DFT results

compound & symmetry & case & functional & remark & result & measured \\
\hline
ordered W0.5Mo0.5Se2 & - & two-dimensional (2D) nanosheet, +0.8% equibiaxial in-plane strain & optB86b-vdW & - & valence band maximum below the vacuum level 5.4 eV & - \\
Ca3AsSb & Pm-3m & - & GGA-PBEsol & - & average volume per atom 32 Å3/atom & - \\
PtNiSi2 & No. 31 & - & GGA-PBE & - & a-axis lattice constant 3.516 angstrom; cell length b 5.405 angstrom; lattice parameter c 5.844 angstrom; crystal density 9.268 g cm⁻³; ⟨dNN⟩ 2.367 angstrom; minimum distance from Pt to its nearest neighbors 2.362 angstrom & - \\
B2NAs & No. 187 & - & rev-vdW-DF2 & - & crystal density 3.403 g cm⁻³; ⟨dNN⟩ 1.757 angstrom; a-axis lattice constant 3.043 angstrom; lattice parameter c 6.726 angstrom; average As-site bond length (3 nearest neighbors) 1.757 angstrom & - \\
rock-salt cesium chloride & No. 225 & P = 2 GPa & r2SCAN meta-GGA & - & melting temperature 924.5 K & CsCl (β, NaCl type, Fm-3m) at ambient pressure: melting point 919 K \\
ordered Si0.375Ge0.625 & No. 156 & - & GGA-PBEsol & - & average volume per atom 22 Å3/atom & - \\
Al3PAs2 & No. 119 & +2.25% strain applied along the [100] axis & GGA-PBEsol & - & average volume per atom 22 Å3/atom & - \\
ordered In0.5Al0.5SbN2 & No. 156 & - & GGA-PBE & - & average volume per atom 16 Å3/atom & - \\
MgGeNP & No. 156 & +2% strain applied along the [11-20] axis & LAK & - & average electron effective mass 0.32 m0 & - \\
TiGeO4 & No. 65 & biaxial ε∥ = -1%, (100) plane & PET-MAD-S 1.6 (machine-learned potential) & - & average volume per atom 10 Å3/atom & - \\
GaAl2P2As & No. 44 & strained +1.5% in shear between [001] and [100] & r2SCAN meta-GGA & - & frequency of the lowest Γ-point optical mode (negative values denote imaginary frequencies) 110.4 cm-1 & - \\
Mo2As2O & No. 166 & +1.5% strain applied along the [0001] axis & r2SCAN meta-GGA & - & average strain perpendicular to the loading direction -0.084 % & - \\
GaY2N3 & No. 156 & - & GGA-PBE & - & crystal density 4.949 g cm⁻³; ⟨dNN⟩ 2.118 angstrom; a-axis lattice constant 3.687 angstrom; lattice parameter c 16.51 angstrom; average Y-site bond length (4 nearest neighbors) 2.243 angstrom & - \\
ordered Zr0.5Ti0.5SnS4 & No. 12 & - & r2SCAN meta-GGA & - & a-axis lattice constant 12.50 angstrom; cell length b 7.334 angstrom; lattice parameter c 7.185 angstrom; crystal density 3.820 g cm⁻³; ⟨dNN⟩ 2.500 angstrom; cell angle beta (conventional cell) 123.3 degrees & - \\
Mn3PtN & No. 166 & +3% biaxial strain in (10-10), no Poisson relaxation & GGA-PBEsol & - & net magnetic moment μ 0.0 μB per atom & - \\
LaSb5O12 & R-3m & -1.2% biaxial strain in the (0001) plane & GGA-PBEsol & doubtful & hole eff. mass (directional harmonic avg.) 1.553 m0 & - \\
Sn6S & No. 163 & biaxial ε∥ = +0.5%, (0001) plane & rev-vdW-DF2 & doubtful & strain energy per atom 0.319 meV atom⁻¹ & - \\
Sc6InN7 & No. 166 & biaxial ε∥ = -2%, (0001) plane & SevenNet-0 (machine-learned potential) & - & strain energy per atom 10.55 meV atom⁻¹; mean in-plane normal stress in the tension-positive convention -7.370 GPa & - \\
Ca2TiNbO6 & No. 123 & - & GGA-PBE & - & crystal density 4.240 g cm⁻³; ⟨dNN⟩ 2.111 angstrom; a-axis lattice constant 3.958 angstrom; lattice parameter c 7.924 angstrom; average Ca-site bond length (12 nearest neighbors) 2.804 angstrom & - \\
Nb2ZrMoO8 & No. 25 & +3% strain applied along the [010] axis & MACE-MPA-0 (machine-learned potential) & - & strain energy per atom 4.616 meV atom⁻¹; stress along the uniaxial loading direction (positive for tension) 4.370 GPa & - \\
ordered Zr0.75Hf0.25Se2 & No. 115 & - & SevenNet-l3i5 (machine-learned potential) & - & average volume per atom 24 Å3/atom & - \\
CsPbCl2Br perovskite & No. 123 & - & GGA-PBE & - & average electron effective mass 0.24 m0 & - \\
MgSnCSe & No. 160 & -1.6% strain applied along the [11-20] axis & rSCAN & - & strain energy per atom 1.442 meV atom⁻¹; stress along the uniaxial loading direction (positive for tension) -1.364 GPa & - \\
Ag2InSn & No. 156 & biaxial ε∥ = -2%, (0001) plane & GGA-PBEsol & - & average volume per atom 20 Å3/atom & - \\